DFT results

1. silver zirconium chloride Ag2ZrCl6 (R-3): HSE06+D3(BJ) V/N 23.8 A^3/atom
2. Fe7Pd (I4/mmm): vdW-DF2 V/N 13.1 A^3/atom